{"compound": "Al3Ga2P5", "space_group": "C2", "system": "(100) slab, 8.6 Å thin film", "method": "HSE06", "average nearest-neighbor distance ⟨dNN⟩ [angstrom]": 2.336, "z_max − z_min of the slab's atomic positions [angstrom]": 7.917, "shortest interatomic distance [angstrom]": 2.307}
{"compound": "Ag2K2GeSe4", "space_group": "Fddd", "system": "(010) slab, 10.2 Å thin film", "method": "HSE06", "calculated smallest valence-to-conduction band gap at the same k-point [eV]": 2.375}
{"compound": "Ca4As2BrI", "space_group": "R-3m", "method": "HSE06", "average volume per atom [Å³/atom]": 30}
{"compound": "potassium hexafluoroplatinate(V) (KPtF6)", "system": "(11-20) slab, thickness ≈ 7 Å, N substituted for the outermost F", "method": "r2SCAN", "density of states N(E) averaged over approximately EF ± 0.2 eV [states/eV per atom]": 0.413}